Simulation summary

With DFT (PBEsol), we obtain for Zr5Sn3B (P63/mcm) a mean linear thermal expansion at 300 K in the full quasi-harmonic approximation by PBEsol of 8.1 10⁻⁶/K, a share of the other modes' expansion at 300 K that stiffening modes cancel, by PBEsol of 0.0 % and a mismatch with 8 × 10⁻⁶/K of the mean linear thermal expansion from 300 to 1000 K by PBEsol of 0.2 10⁻⁶/K.
Calculations on trigonal MoAl11 (P-31m) with DFT (PBEsol) yield a mean linear thermal expansion at 300 K in the full quasi-harmonic approximation by PBEsol of 17.9 10⁻⁶/K and a share of the other modes' expansion at 300 K that stiffening modes cancel, by PBEsol of 0.0 %.
Calculations on hexagonal YRhP (P63/mmc) with DFT (PBEsol) yield a mean linear thermal expansion at 300 K in the full quasi-harmonic approximation by PBEsol of 8.4 10⁻⁶/K and a share of the other modes' expansion at 300 K that stiffening modes cancel, by PBEsol of 10 %.
Calculations on orthorhombic LaPdGe (Imm2) with DFT (PBEsol) yield a mean linear thermal expansion at 300 K in the full quasi-harmonic approximation by PBEsol of 28.1 10⁻⁶/K and a share of the other modes' expansion at 300 K that stiffening modes cancel, by PBEsol of 0.0 %.
Calculations on YRu2B2 (Fddd) with DFT (PBEsol) yield a mean linear thermal expansion at 300 K in the full quasi-harmonic approximation by PBEsol of 5.1 10⁻⁶/K and a share of the positive part of the expansion at 300 K that modes with a negative Grüneisen parameter cancel, by PBEsol of 4 %.
Calculations on orthorhombic ScMoB2 (Pnma) with DFT (PBEsol) yield a mean linear thermal expansion at 300 K in the full quasi-harmonic approximation by PBEsol of 6.1 10⁻⁶/K and a share of the other modes' expansion at 300 K that stiffening modes cancel, by PBEsol of 0.0 %.
With PBEsol, fully quasi-harmonic, we obtain for tetragonal LaRuSi3 (I4mm) a mean linear thermal expansion at 300 K in the full quasi-harmonic approximation by PBEsol of 8.9 10⁻⁶/K.
Calculations on LuIr2BeB (I4mm) with DFT (PBEsol) yield a mean linear thermal expansion at 300 K in the full quasi-harmonic approximation by PBEsol of 8.1 10⁻⁶/K and a share of the positive part of the expansion at 300 K that modes with a negative Grüneisen parameter cancel, by PBEsol of 1 %.
Calculations on TiTc2Al (Fm-3m) with PBEsol, fully quasi-harmonic yield a mean linear thermal expansion at 300 K in the full quasi-harmonic approximation by PBEsol of 9.7 10⁻⁶/K.
Calculations on cubic Cu4HfS4 (P-43m) with DFT (PBEsol) yield a mean linear thermal expansion at 300 K in the full quasi-harmonic approximation by PBEsol of 14.8 10⁻⁶/K and a share of the other modes' expansion at 300 K that stiffening modes cancel, by PBEsol of 4 %.
With DFT (PBEsol), we obtain for cubic La4Rh3 (I-43d) a mean linear thermal expansion at 300 K in the full quasi-harmonic approximation by PBEsol of 12.9 10⁻⁶/K, a share of the other modes' expansion at 300 K that stiffening modes cancel, by PBEsol of 0.0 % and a mismatch with 8 × 10⁻⁶/K of the mean linear thermal expansion from 300 to 1000 K by PBEsol of 4.3 10⁻⁶/K.
With DFT (PBEsol), we obtain for orthorhombic ordered Sr0.75Ca0.25Sn4 (Imm2) a mean linear thermal expansion at 300 K in the full quasi-harmonic approximation by PBEsol of 24.6 10⁻⁶/K, a share of the other modes' expansion at 300 K that stiffening modes cancel, by PBEsol of 0.0 % and an adiabatic warming under pressure at 300 K by PBEsol of 12.6 K/GPa.
Calculations on orthorhombic Y3Ir (Pnma) with DFT (PBEsol) yield a mean linear thermal expansion at 300 K in the full quasi-harmonic approximation by PBEsol of 11.6 10⁻⁶/K and a share of the other modes' expansion at 300 K that stiffening modes cancel, by PBEsol of 0.0 %.
With DFT (PBEsol), we obtain for half-Heusler LiCdP (F-43m) a mean linear thermal expansion at 300 K in the full quasi-harmonic approximation by PBEsol of 16.8 10⁻⁶/K and a share of the positive part of the expansion at 300 K that modes with a negative Grüneisen parameter cancel, by PBEsol of 0.0 %.
Calculations on tetragonal Hf3ZrHg5 (I4mm) with DFT (PBEsol) yield a mean linear thermal expansion at 300 K in the full quasi-harmonic approximation by PBEsol of 13.9 10⁻⁶/K and a share of the positive part of the expansion at 300 K that modes with a negative Grüneisen parameter cancel, by PBEsol of 0.0 %.
With DFT (PBEsol), we obtain for orthorhombic AcPdSn (Imm2) a mean linear thermal expansion at 300 K in the full quasi-harmonic approximation by PBEsol of 16.7 10⁻⁶/K and a share of the other modes' expansion at 300 K that stiffening modes cancel, by PBEsol of 0.0 %.